{"formula": "tetragonal RhNb2Ta3", "sg": "P4/mmm", "case": "(001) in-plane biaxial strain of +1.5%, no out-of-plane cell relaxation", "xc": "DFT (r2SCAN)", "density of states within about 0.2 eV of the Fermi level [states/eV per atom]": 0.819, "energy relative to the unstrained cell [meV/atom]": 10.68, "mean in-plane stress, positive in tension [GPa]": 6.735}
{"formula": "SbB2NAs2", "sg": "Imm2", "xc": "DFT (r2SCAN)", "density of states within about 0.2 eV of the Fermi level [states/eV per atom]": 0.230}